Simulation summary

According to r2SCAN ΔSCF on HSE06 geometries, a Si atom (bonded to 3 O at 1.61 to 1.64 Å and 1 C at 1.90 Å; 2.4 Å from the defect's centre; 1.2 Å into the amorphous SiO2 from the interface at the C face (000-1) of 4H-SiC) at interstitial C (charge -1; spin moment 1 μB; 1.8 Å into the amorphous SiO2 from the interface at the C face (000-1) of 4H-SiC) in a stack of SiO2 on the basal planes of 4H-SiC (remark: atoms' shifts narrowly missed their lab check; one small model of the interface; the mean of any spin-split line; the frozen core made Si's shifts 12% too large in test molecules; includes this model's interface dipole) has a core-level Si 2p binding-energy shift (relative to the mean line inside the 4H-SiC without the defect) of 0.69 eV.

According to HSE06 ΔSCF, a Si atom (bonded to 3 O at 1.63 to 1.66 Å and 1 Si at 2.42 Å; 0.0 Å from the defect's centre; at the interface) at a Si dangling bond (backed by two O and one Si) (charge +1; at the interface) in a stack of model structure 2 for the SiO2-on-Si(001) system (remark: atoms' shifts narrowly missed their lab check; one small model of the interface; the defect has rebonded away from its first site; the frozen core made Si's shifts 12% too large in test molecules) has a core-level Si 2p binding-energy shift (relative to the mean line inside the Si without the defect) of 3.38 eV.

According to PBEsol ΔSCF on r2SCAN geometries, substitutional F on the C site in 4H-silicon carbide (space group No. 186) (4H polytype, charge -1, on the C site with 4 Si at 1.88 to 1.90 Å, atom: Si with 3 C at 1.85 Å and 3 Si at 2.50 to 2.52 Å, 2.5 Å from the defect) (remark: such values missed their lab check; the frozen core may make Si's shifts 10 to 20% too large) has a core-level Si 2p binding-energy shift (relative to the same site in the perfect crystal) of -1.35 eV and a core-level Si 2p binding-energy shift (relative to the mean over Si's sites in the perfect crystal) of -1.32 eV.

At the PBEsol ΔSCF on r2SCAN geometries level, a C–F defect pair (C_i–F_i) in diamond cubic silicon (charge -1, atom: Si with 1 F at 1.67 Å, 1 C at 1.76 Å and 2 Si at 2.31 to 2.32 Å, 1.7 Å from the defect) (remark: such values missed their lab check; one k-point can split like atoms by about 0.3 eV; the frozen core may make Si's shifts 10 to 20% too large) shows a core-level Si 2p binding-energy shift (relative to the perfect crystal) of 0.23 eV.